First-principles data

formula	space group	method	remark	result	lab value
BiSb₂	C2/m	r2SCAN+rVV10	-	E_form 0.05 eV atom⁻¹	-
Ba₄RhAuZn₂	P6̄m2	r2SCAN+rVV10	-	Zn 3d orbital occupancy per atom 10; normalized first moment of the occupied Zn 3d projected density of states about EF -7.44 eV	-
BiPt2Te3	P-3m1	r2SCAN+rVV10	-	density of states at the Fermi energy 0.40 per eV per atom	-
TiZn₅	Cmmm	DFT (r2SCAN)	-	C11 179 GPa; C12 89.5 GPa; C13 46.9 GPa; C22 146 GPa; C23 76.9 GPa; C33 185 GPa	-
La2Mg4CoPd	Amm2	DFT (r2SCAN)	-	K0 50 GPa	-
Ag4Al7	C2/m	DFT (r2SCAN)	metallic, and in good metals electrons carry most of the heat	K/μ 2.37; longitudinal wave speed cL 5.22 km s⁻¹; vt 2.71 km s⁻¹; mean sound velocity vm 3.04 km s⁻¹; TD 356 K; κ_min 0.92 W m-1 K-1	-
YZnPO	R-3m	r2SCAN shifted to the HSE06 gap	-	computed onset energy in excess of the band gap Eg 0.66 eV; photon energy hν at the 10 per micron onset of direct absorption 3.39 eV; 589 nm absorption coefficient due to k-conserving transitions 0.038 per μm; η_max of an ideal 0.5 μm thick solar cell (direct transitions only) 9.5 %	-
BaMg₂Ag₄Zn	R3̄m	DFT (r2SCAN)	-	volume-normalised absorption cross-section of a small spherical particle in water over 400–700 nm 19 μm²/μm³; volume-normalised absorption cross-section of a small spherical particle in water over 700–1350 nm 2.7 μm²/μm³	-
LaTiO2N	P21	DFT (r2SCAN)	-	O 2p orbital occupancy per atom 4.9; centroid of the occupied O 2p PDOS (E_VBM = 0) -3.33 eV; N 2p orbital occupancy per atom 4.0; centroid of the occupied N 2p PDOS (E_VBM = 0) -1.93 eV	-
Ba₂Zn₂Sb₂O	P6₃/mmc	r2SCAN+rVV10	-	E_hull 0.0 meV per atom; E_coh 3.68 eV atom⁻¹; crystal density 6.06 g/cm^3; energy of formation including the spin-orbit interaction -1.354 eV atom⁻¹	-
IrGaSn	I4/mmm	DFT (r2SCAN)	-	density of states at the Fermi energy 0.34 per eV per atom	-
NaCa₂Al₄(CO₃)₄(OH)₈Cl	P4/nmm	r2SCAN+rVV10	-	E_hull 0.0 meV per atom; E_coh 5.34 eV atom⁻¹; crystal density 2.55 g/cm^3	density 2.51 g/cm³ (tunisite)